HISS+SOC gives the (100) surface of Ba4PBiO (I4mm) (10.2 Å film) a calculated smallest direct gap of 0.489 eV.

HSE06+D3(BJ) gives a sheet of In7GaSe8 (Cm) (2 layers) a calculated smallest direct gap of 1.875 eV and a directional harmonic mean hole mass ⟨1/m_h*⟩⁻¹ of 3.049 mₑ.

SCAN+rVV10 predicts that ordered Ga0.75Al0.25P0.75As0.25 (Pmm2) has a calculated smallest direct gap of 1.734 eV.

mBEEF predicts that a slab model of the (001) surface of CaMgF4 (about 8 Å thick (on the ordered crystal's own axes), with Br for the outermost F) has a calculated smallest direct gap of 5.218 eV.

HSE12 gives CsYbI3(001) surface (Pnma) (8.3 Å film) (remark: 4f levels left out) a calculated smallest direct gap of 5.131 eV.

r2SCAN+D3(BJ) predicts that ordered GaSe0.5S0.5 (P-3m1) has a calculated smallest direct gap of 1.800 eV.

HISS gives K2OsO2Cl4 (I4/mmm) a calculated smallest direct gap of 4.279 eV.

hybrid DFT (HSE06) predicts that the (10-10) surface of Sr3P2 (P-3m1) (13.2 Å film) has a calculated smallest direct gap of 0.366 eV.

HSEsol predicts that Ga4SiO8(110) surface (C2/m) (8.5 Å film) has a calculated smallest direct gap of 3.903 eV.

hybrid DFT (HSE06) gives a slab model of the (010) surface of BaMgF4 (about 7 Å thick, with Cl for the outermost F) a calculated smallest direct gap of 4.399 eV.

hybrid DFT (HSE06) gives delafossite YCuO2 (R-3m) a calculated smallest direct gap of 4.032 eV.

WC predicts that CaBe2P2 (P-3m1) has a calculated smallest direct gap of 1.363 eV.